Simulation summary

Si(100)-(2×1) with 0.5 ML NH2 and 0.5 ML H (one of each on every dimer, NH2 all on one side of the row), gain peak (mostly the Si-H stretch of SiH bonded to three Si; the higher in wavenumber of 2 such) in the infrared difference spectrum (after less before, reacting groups only, field normal to the surface, 20 cm-1 line width) of the step N-H* + MoO2Cl2 → N-MoO2Cl* + HCl, 1.2 nm² cell
functional: r²SCAN+rVV10
remark: the product may have lower forms
ν̃_harm: 2175 cm⁻¹

(0001) surface of β-Si3N4 bearing 6.0 NH2 and 6.0 NH per square nanometer, band of the symmetric Si-C stretch of CH3 bonded to Si (mixed with the rock of CH3 bonded to Si; 2 modes per cell) at the reacting site after the step N-H* + SiMe3(NMe2) → N-SiMe2(NMe2)* + CH4, 1.5 nm² cell
functional: rev-vdW-DF2
remark: such values missed their lab check in r2SCAN+rVV10; the product may have lower forms
intensity-weighted mean harmonic frequency: 674 cm⁻¹